DFT-HSE06 gives trigonal MgCd2S3 (P-3m1, No. 164) (biaxially strained by -1.5% in the (0001) plane, cell otherwise fixed) a computed lowest direct band-gap energy E_dir of 2.542 eV.
DFT-r2SCAN predicts that tetragonal BaYSe2F (P4/mmm, No. 123) has a volume of 27.2 A^3/atom.
DFT-HSE06 predicts that ScRhPt2 (P4/mmm) (+1% uniaxial strain along [100]) has a lowest zone-center optical phonon frequency (negative if imaginary) of 120.4 cm^-1.
SevenNet-0 (machine-learned potential) predicts that tetragonal MgGeN2 (magnesium germanium nitride) (I-42d, No. 122) (remark: without LO-TO splitting) has an ω_max(Γ) of 700 cm^-1.
MACE-MPA-0 (machine-learned potential) predicts that tetragonal SrPt3P (I4mm, No. 107) has a lowest zone-center optical phonon frequency (negative if imaginary) of 74.58 cm^-1.
DFT-r2SCAN predicts that rhombohedral KAsF6 (potassium hexafluoroarsenate) (R-3, No. 148) (+3% axial strain along [0001] at fixed cross-section) has a computed lowest direct band-gap energy E_dir of 6.508 eV.
optB88-vdW gives orthorhombic W2TaSi6 (Fmmm, No. 69) a N(E) within ~0.2 eV of EF of 0.265 states/eV per atom.
SCAN+rVV10 gives hexagonal CaZnOS (calcium zinc oxysulfide) (P63mc, No. 186) a volume of 17.1 A^3/atom.